First-principles data

crystal; system; theory; remark; result
S at the Σ9 (114)[1-10] symmetric tilt boundary in face-centred cubic Rh; substituting for Rh, 3.26 solute atoms per nm²; PBEsol + Landauer transport; "the same calculation in r2SCAN missed its lab check on pure metals' clean boundaries; the solute changed the boundary's structure; may not be converged"; "solute-induced increase in specific grain boundary resistance 0.126 fΩ m²; ASR (area-specific resistance) 0.545 fΩ m²; electron reflection coefficient R (mean) 56.2 %; G/A (Landauer) 1.031 ×10¹⁵ S/m²"
ZnEt2 adsorbed on a free monolayer of MoSe2; coverage 0.66 per nm², intact; r2SCAN+rVV10; -; "net Bader charge of the adsorbate -0.02 e; VL shift upon adsorption -0.04 eV"
α-cristobalite SiO2(101) at a hydroxyl coverage of 4.9 nm⁻² (one OH per silanol Si); "reaction O-SnCl3* + NH3 → O-SnCl2(NH2)* + HCl (co-reactant's ligand exchange; following O-H* + SnCl4 → O-SnCl3* + HCl; the grafted Sn is bonded to one O of the surface), 1.63 nm² cell"; HSE06-D3(BJ)//r2SCAN+rVV10 with a CCSD(T) cluster correction; not checked against measurements; "energy change on reactant adsorption (adsorbed minus separated) -1.30 eV; ΔE_rxn (separated reactants → separated products) 0.45 eV; ΔE_rxn from separated reactants to products still adsorbed on the surface 0.04 eV; gaseous product desorption energy 0.40 eV"
amorphous oxide of Ga and Zn in the atomic ratio 2:1; "O atom (of a hydroxyl; neighbours Ga at 1.90 Å (which has 4 O), Ga at 1.93 Å (4 O); H at 1.000 Å; 1.0 Å from the defect) at interstitial H (charge +1; as a hydroxyl; nearest metals Ga at 2.4 Å, Zn at 2.5 Å, Ga at 2.5 Å, Ga at 2.6 Å and Zn at 3.3 Å)"; HSE06 ΔSCF on r2SCAN geometries; "a learned potential made the glass; without the cell's charged background, about 0.2 eV higher per unit of positive charge"; O 1s core-level binding energy shift relative to the O average in the defect-free film 1.95 eV